Calculations on the reaction Al* + 3 F* + PEt3(g) → AlF3(PEt3)(g) at the added Al atom (originally bonded to 5 F) on α-AlF3(01-12) with one added AlF3 unit (1.92 nm² cell) with r²SCAN+rVV10 (remark: not checked against measurements) yield an overall reaction energy, normalised to the number of atoms removed of 1.72 eV.

With r²SCAN+rVV10, we obtain for the reaction Al* + 3 F* + 3 Hdmae(g) → Al vacancy + Al(dmae)3(g) + 3 HF(g) (dmae = 2-dimethylaminoethoxide) at a top Al atom (originally bonded to 3 F and 3 O) on fluorinated α-Al2O3(0001) with 10.2×10¹⁴ F/cm² (for a reconstructed variant of the surface, lateral cell area 1.37 nm²) (remark: this method missed its lab check on which materials etch; the surface has many rebuilt forms, and lower ones may exist) an overall reaction energy, normalised to the number of atoms removed of 4.57 eV.